Formula, Case, Functional, Remark, Energy separation of the two uppermost valence bands at the K point [meV], Change in average atomic-site electrostatic potential from the bottom layer to the top layer [mV]
AbA BcB-stacked Janus bilayer WSSe (S-W-Se/Se-W-S), "layers pressed together at 4 GPa, registry given from bottom to top, anions as capital letters", rev-vdW-DF2 with spin-orbit coupling, not checked against measurements, 112, -74.7